Task: estimate the PBEsol+DMFT result for AuNbS3 (space group P21/m).
Answer: max. long-lived d moment (PM state) 0.033 μB and highest instantaneous on-site magnetic moment of the d electrons 1.634 μB

Q: What does PBEsol+DMFT give for substitutional nitrogen on the sulfur site (site 2 of 6) in trigonal NbW₃S₆Te₂ (space group P3m1) (substituted fraction x = 1/18)?
A: The max. long-lived d moment (PM state) is 0.219 μB and the highest instantaneous on-site magnetic moment of the d electrons is 1.692 μB.

Q: What does PBEsol+DMFT give for substitutional silver on the aluminum site in tetragonal nickel aluminum oxide (NiAl₂O₄) (space group I4₁/amd) (substituted fraction x = 1/8)?
A: The max. long-lived d moment (PM state) is 1.894 μB and the highest instantaneous on-site magnetic moment of the d electrons is 1.927 μB.

Task: estimate the PBEsol+DMFT result for a thin (100)-oriented layer of VGeSb (slab thickness of about 7 Å, indexed in the ordered cell, V atoms nearest the surface replaced with Ti).
Answer: max. long-lived d moment (PM state) 0.359 μB, highest instantaneous on-site magnetic moment of the d electrons 1.925 μB and effective mass enhancement 1.260

Task: estimate the PBEsol+DMFT result for a neutral nickel vacancy (next to 8 Ni and 4 Ti) in tetragonal TiNi₅Cu₂ (space group I4/mmm) (32 atoms per supercell).
Answer: max. long-lived d moment (PM state) 0.111 μB and highest instantaneous on-site magnetic moment of the d electrons 1.614 μB

Task: estimate the PBEsol+DMFT result for Fe2CoNi2 (space group R-3m).
Answer: max. long-lived d moment (PM state) 1.891 μB and highest instantaneous on-site magnetic moment of the d electrons 2.428 μB

Q: What does PBEsol+DMFT give for orthorhombic Zr₂Ti₄NbN₇ (space group Immm)?
A: The max. long-lived d moment (PM state) is 0.106 μB and the highest instantaneous on-site magnetic moment of the d electrons is 1.594 μB.

Q: What does PBEsol+DMFT give for substitutional antimony on the silicon site in hexagonal Co₃Si (space group P6₃/mmc) (substituted fraction x = 1/6)?
A: The max. long-lived d moment (PM state) is 0.317 μB and the highest instantaneous on-site magnetic moment of the d electrons is 1.450 μB.

Task: estimate the PBEsol+DMFT result for the (10-10) surface of Mn2Ga2Sn (space group P-3m1) (3.8 Å film).
Answer: max. long-lived d moment (PM state) 3.687 μB and highest instantaneous on-site magnetic moment of the d electrons 3.787 μB

Q: What does PBEsol+DMFT give for substitutional chromium on the manganese site in tetragonal SrMnNiAs₂ (space group I4̄m2) (substituted fraction x = 1/5)?
A: The max. long-lived d moment (PM state) is 3.045 μB and the highest instantaneous on-site magnetic moment of the d electrons is 3.335 μB.

Q: What does PBEsol+DMFT give for a neutral silver antisite on the lithium site (site 2 of 2) in triclinic Li₂AgMnCl₆ (space group P1) (30 atoms per supercell)?
A: The max. long-lived d moment (PM state) is 4.223 μB and the highest instantaneous on-site magnetic moment of the d electrons is 4.306 μB.

Q: What does PBEsol+DMFT give for a neutral zinc antisite on the cobalt site (next to 4 Co and 6 Zn) in monoclinic CaCo₅Zn₇ (space group C2) (26 atoms per supercell)?
A: The max. long-lived d moment (PM state) is 0.872 μB and the highest instantaneous on-site magnetic moment of the d electrons is 1.551 μB.

Q: What does PBEsol+DMFT give for the tetragonal Sr₂MnTeO₆(100) surface (space group I4/m) (slab thickness = 5.6 Å) (remark: not the ground state)?
A: The max. long-lived d moment (PM state) is 2.959 μB and the highest instantaneous on-site magnetic moment of the d electrons is 3.172 μB.

Task: estimate the PBEsol+DMFT result for substitutional hafnium on the strontium site in tetragonal SRO (SrRuO₃) (space group I4/mcm) (substituted fraction x = 1/8).
Answer: max. long-lived d moment (PM state) 1.051 μB and highest instantaneous on-site magnetic moment of the d electrons 1.744 μB

Q: What does PBEsol+DMFT give for rhombohedral CrTi₂ZrN₄ (space group R3m)?
A: The max. long-lived d moment (PM state) is 1.913 μB and the highest instantaneous on-site magnetic moment of the d electrons is 2.446 μB.

Q: What does PBEsol+DMFT give for substitutional iron on the manganese site in cubic Mn₂ZnGa (space group Fm3̄m) (substituted fraction x = 1/16)?
A: The max. long-lived d moment (PM state) is 2.657 μB and the highest instantaneous on-site magnetic moment of the d electrons is 3.018 μB.